Calculated properties

Crystal & Space group & System & Functional & Remark & Electron effective mass [m₀] \\
\hline
titanite-type CaGe2O5 & C2/c, #15 & P = 16 GPa & MVS & - & 0.38 \\
C4H9NO4Se & Pc, #7 & P = 1.5 GPa & r2SCAN+D3(BJ) & doubtful & 2.12 \\
PdSeBr & C2/m, #12 & fixed PdSBr cell & vdW-DF-cx & - & 0.39 \\
BaCa4Te3Se2 & Cm, #8 & (010) biaxial strain, ε = +2.4% & r2SCAN+D4 & doubtful & 0.40 \\
C16H48Ge4Al2P2 & P-1, #2 & - & HSE06+D3 & doubtful & 3.79 \\
C10H8Br2F2N2Pt & P-1, #2 & P = 0.5 GPa & r2SCAN+rVV10 & - & 1.65 \\
RbCrTeO6 & P312, #149 & - & mBJ & doubtful & 7.52 \\
MgGeZn4O6 & P3, #143 & fixed MgCdZn4O6 cell & r²SCAN & doubtful: a control may not isolate what it is meant to, or may not be quite as described & 0.97 \\
PbBeZn2Te4 & P3m1 & - & r2SCAN+D3(BJ) & - & 0.76 \\
Pb2Hf2ZrO8 & C2/m, #12 & - & PBEsol & doubtful & 1.27 \\
C3H5N9 & P-1, #2 & - & r2SCAN+D3(BJ) & - & 2.34 \\
RbMg3CdP3 & Pmm2 & on the lattice of CsMg3CdP3 & r²SCAN & - & 0.40 \\
Zn3SiO2F6 & P-3m1, #164 & - & r2SCAN+D3(BJ) & - & 0.50 \\
AuRhS2 & P63/mmc, #194 & - & PBEsol & - & 0.34 \\
Sr3Sc2O5Te & P4/mmm, #123 & - & PBEsol & - & 0.46 \\
Sr2HfPbO6 & R3, #146 & - & HSE06 & - & 0.49 \\
MgCd2Zn3S6 & P3m1 & +1% biaxial strain in the (11-20) plane & r²SCAN & - & 0.20 \\
Ga2AlAs3 & Cm, #8 & - & PBEsol & - & 0.05 \\
Zn2HgP6F6 & C2/m, #12 & - & LDA & - & 0.25 \\
KBaP & F-43m, #216 & (110) biaxial strain, ε = -1.2% & r²SCAN & doubtful & 0.28 \\
C18H4F4N4S4 & P-1, #2 & P = 4.5 GPa & LDA & - & 1.45 \\
Be2BO3H & R-3c, #167 & (0001) biaxial strain, ε = +3% & PBEsol & - & 1.89 \\
Sb2Se2S & R3m, #160 & - & rev-vdW-DF2 & doubtful: the gap is so narrow that the bands may be inverted & 0.42 \\
Y2S2Te & P-3m1, #164 & - & r²SCAN & - & 0.61 \\